Computed values

r2SCAN+rVV10 gives the reaction Zr-O + HBr → Zr-Br + H-O of one molecule with one Zr-O bond in glassy Zr2Al2O7 (at one 2.03 Å Zr–O bond chosen for a low-energy transition state, attacked Zr bonded to 7 O, leaving O bonded to 1 Al and 2 Zr at 104° and 129° to that bond, in the product) (remark: a learned potential made the glass; other bonds change too; the molecule falls apart with no barrier; the attacked bond doesn't fully break) a net atomic charge on the attacked Zr (Bader) of 2.65 e, a net atomic charge of the leaving O from Bader analysis of -1.46 e, a Bader effective charge of the Br atom originating from the molecule of -0.73 e and a q_Bader(transferred H) of 0.64 e.